Calculated properties

| Formula | Symmetry | System | Method | Result |
|---|---|---|---|---|
| MgHfPd2 | P63/mmc | Au substituting for Pd, 1 in 16 | r2SCAN+SOC | electronic density of states near the Fermi level (within about 0.4 eV) 0.564 states/eV per atom |
| SrSnS2 | Cm, monoclinic | - | DFT-HSE06 | volume per atom 26.8 Å3/atom |